r²SCAN gives orthorhombic MnBSbO (Pmc2<sub>1</sub>) (with the lattice vectors of MnBAsO) a net spin moment of 0.00 μ_B/atom.